adsorbed HCOOH on Rh(211) by r²SCAN+rVV10//rev-vdW-DF2 (remark: the same calculation in rev-vdW-DF2 missed its lab check on binding energies; the slab's lower magnetic state isn't used) -> ΔG of adsorption at 200 °C and a pressure of 10 Pa, harmonic adsorbate model -0.01 eV, ΔG of adsorption at 300 °C and a pressure of 10 Pa, harmonic adsorbate model 0.23 eV, ΔG of adsorption at 400 °C and a pressure of 10 Pa, harmonic adsorbate model 0.46 eV
otherwise H-covered germanium(001)-2×1, strained by +1.5% in-plane, reaction Cl* + H* → HCl(g) (recombinative desorption; both atoms leave one Ge atom) with both atoms from the first of two neighbouring top atoms that aren't dimerised (GeH-Cl and GeH-H), surface cell area 2.64 nm² by transition-state theory on ωB97M-V//r²SCAN+rVV10 (remark: r2SCAN+rVV10 missed its lab check on barriers) -> log10 of the rate constant in s⁻¹ at 300 °C -5.3, log10 of the rate constant in s⁻¹ at 400 °C -2.5, log10 of the rate constant in s⁻¹ at 500 °C -0.3
ferroelectric LiNbO3 in R3c, Ga on Li's site by DFT (r2SCAN) -> no. of unpaired e⁻ (charge +2) 0.0, no. of unpaired e⁻ (charge +1) 1
the gas-phase ion-pair formation e⁻ + GeBrI2 → GeI2⁺ + Br⁻ + e⁻ by CCSD(T)//ωB97X-D3(BJ) (remark: not checked against measurements) -> 0 K thermochemical threshold energy 7.27 eV
Al1 Co1 in Pm-3m, cubic, free-standing (110) slab, 0.8 nm thick,, slab of 4 atomic layers, ordered H adlayer (8.9 atoms/nm²) on the top surface, 300 K, transport along [1-10] by RPBE on rescaled PBEsol geometries (remark: not checked against measurements) -> width-normalised Sharvin conductance G<sub>Sh</sub>/W 5.40 G₀/nm, ballistic electrical conductance divided by cross-section area 0.515 ×10¹⁵ S/m², Sharvin conductance per unit area relative to the bulk value 1.23, conductivity relative to bulk at the same constant relaxation time 0.949, G<sub>bal</sub>/G<sub>bal</sub>,clean along the same crystal direction 0.938
C in Fd-3m, N on C's site next to Si on C's site, charge -1, atom: Si with 1 N at 1.62 Å and 3 C at 1.74 to 1.81 Å, part of the defect by PBEsol ΔSCF on r²SCAN geometries (remark: such values missed their lab check; the frozen core may make Si's shifts 10 to 20% too large) -> Si 2p core-level binding energy shift relative to substitutional Si on the C site in charge state 0 -0.72 eV
Ir in Fm-3m, cubic, randomly located nitrogen interstitial defects (N_i), 2.9 defects per 100 lattice sites by DFT (PBEsol) -> calculated density 22.2 g/cm3, volumetric strain with respect to the ideal crystal with an equal number of sites (error bar of at least 0.5 percentage points) 2.1 %
amorphous Ga-Zn oxide (Ga:Zn = 5:1), Ga atom (bonded to 4 O at 1.84 to 1.94 Å), defect-free, quenched sample 2 by HSE06 on r²SCAN geometries (remark: such values missed their lab check; a learned potential made the glass) -> C_Q(⁷¹Ga) 18.9 MHz